First-principles data

[PBE, for the best-conducting or the mean polarisation] PdCuZn2 (Fm-3m), wavelength: 633, thickness: 10: first plasmon energy Ep (best-conducting or mean polarisation) = 12.47 eV
[r²SCAN+rVV10] CsNbOF₄ (P4): mean refractive index change per unit pressure = 28.21 10⁻³ per GPa, maximum stress-optic coefficient = 17.2 per TPa, maximum acousto-optic figure of merit M2 for longitudinal waves = 34.67 10⁻¹⁵ s³/kg, highest value of the Brillouin figure n⁷p²/(ρv) = 405.9 10⁻⁹ m² s/kg
[r²SCAN+rVV10] MgNbC₂O₅ (C2/m): total (electronic + ionic) dielectric constant = 12.0
[r²SCAN] LiTiPd₂ intermetallic (Fm-3m): width of the spectral range with hyperbolic behavior = 0.00 eV, CIELAB chroma = 4, perceptual lightness L* = 78, a* = -4, CIELAB yellow-blue coordinate b* = 0.00, smallest eigenvalue of the plasma frequency tensor = 5.57 eV